{"compound": "26.5 O per nm² adsorbed on fully H-capped Ge(110) (one H on every topmost Ge)", "system": "surface area of 1.36 nm² per cell", "method": "HSE06//r²SCAN+rVV10", "remark": "a rebuilt layer, which a real surface needn't reach; r2SCAN+rVV10 missed its lab check on level shifts", "shift of the vacuum level from the unmodified surface (against the potential deep in the slab) [eV]": 1.65}
{"compound": "reconstructed hydroxylated tetragonal SrTiO3(001), SrO-terminated, with OH bridging two Sr and lattice OH, after replacing 5.0 OH per nm² by Br", "system": "surface area of 1.21 nm² per cell", "method": "HSE06//r²SCAN+rVV10", "remark": "a rebuilt layer, which a real surface needn't reach", "shift of the vacuum level from the unmodified surface (against the potential deep in the slab) [eV]": 2.32}
{"compound": "rearranged model of F-containing a-HfO2 with HF adsorbed at an areal density of 6.7 nm⁻²", "system": "surface area of 1.20 nm² per cell", "method": "r²SCAN+rVV10", "remark": "a rebuilt layer, which a real surface needn't reach; one patch of a glass that a learned potential made", "shift of the vacuum level from the unmodified surface (against the potential deep in the slab) [eV]": -0.34}
{"compound": "HCl/hydroxylated m-ZrO2(-111), θ(HCl) = 0.8 nm⁻², bridging OH before adsorption 4.5 nm⁻²", "system": "surface area of 1.33 nm² per cell", "method": "RPBE//r²SCAN+rVV10", "remark": "a rebuilt layer, which a real surface needn't reach", "shift of the vacuum level from the unmodified surface (against the potential deep in the slab) [eV]": 0.26}
{"compound": "initially clean amorphous Al2O3 after adsorption of 14.4 HCl/nm²", "system": "surface area of 1.11 nm² per cell", "method": "r²SCAN+rVV10", "remark": "a rebuilt layer, which a real surface needn't reach; one patch of a glass that a learned potential made", "shift of the vacuum level from the unmodified surface (against the potential deep in the slab) [eV]": 1.70}
{"compound": "Si(110):H (one H per top Si atom) after 0.8 nm⁻² of the H is displaced by I", "system": "surface area of 1.25 nm² per cell", "method": "rev-vdW-DF2//r²SCAN+rVV10", "remark": "r2SCAN+rVV10 missed its lab check on level shifts", "shift of the vacuum level from the unmodified surface (against the potential deep in the slab) [eV]": 0.16}
{"compound": "GaN(0001) with 75% of the surface Ga atoms terminated by OH and 25% by H2O, after adsorption of 3.8 HCl/nm²", "system": "surface area of 1.05 nm² per cell", "method": "r²SCAN+rVV10", "remark": "a rebuilt layer, which a real surface needn't reach; the polar slab has an unscreened field; the starting surface has a lower form", "shift of the vacuum level from the unmodified surface (against the potential deep in the slab) [eV]": 0.32}
{"compound": "initially bare diamond(100), with symmetric dimers (2×1), after adsorbing 1.0 HCl per nm²", "system": "surface area of 1.01 nm² per cell", "method": "r²SCAN+rVV10", "remark": "r2SCAN+rVV10's magnetism here may be an artefact; this method missed its lab check on level shifts", "shift of the vacuum level from the unmodified surface (against the potential deep in the slab) [eV]": -0.09}
{"compound": "initially bare rutile TiO2(110), after replacing 7.8 O per nm² by S", "system": "1.15 nm² cell", "method": "RPBE//r²SCAN+rVV10", "remark": "sensitive to the slab's thickness", "shift of the vacuum level from the unmodified surface (against the potential deep in the slab) [eV]": 0.63}
{"compound": "rutile GeO2 with 1.9 substitutions per nm² (2 Cl for one O) on its originally clean (110) facet", "system": "surface area of 1.07 nm² per cell", "method": "r²SCAN+rVV10", "remark": "sensitive to the slab's thickness", "shift of the vacuum level from the unmodified surface (against the potential deep in the slab) [eV]": 0.05}
{"compound": "clean (111) surface of Cu2O following HBr adsorption to a coverage of 4.8 molecules/nm²", "system": "surface area of 1.24 nm² per cell", "method": "RPBE//r²SCAN+rVV10", "remark": "a rebuilt layer, which a real surface needn't reach", "shift of the vacuum level from the unmodified surface (against the potential deep in the slab) [eV]": 0.73}
{"compound": "hydroxylated rutile SnO2 (110) surface (4.7 terminal OH/nm², 4.7 bridging OH/nm²) after Br substitution of 7.0 OH/nm²", "system": "surface area of 1.29 nm² per cell", "method": "HSE06//r²SCAN+rVV10", "remark": "sensitive to the slab's thickness", "shift of the vacuum level from the unmodified surface (against the potential deep in the slab) [eV]": 0.74}
{"compound": "(001) surface of monoclinic WO3, bare at first, after ligand exchange of 5.5 O per nm² at a ratio of 2 F per O", "system": "surface area of 1.08 nm² per cell", "method": "r²SCAN+rVV10", "remark": "a rebuilt layer, which a real surface needn't reach", "shift of the vacuum level from the unmodified surface (against the potential deep in the slab) [eV]": 0.95}